DFT results

- Pd5SeY (P4/mmm): PBEsol min. optical phonon freq. at Γ (imag. as negative) 99.26 cm^-1, R at 589 nm 54.79 %, index of refraction n for 193 nm light 1.401, imaginary refractive index (193 nm) 1.670
- Cu3P2O8 (P-1): HSE06 (remark: not the ground state) bulk modulus K 62 GPa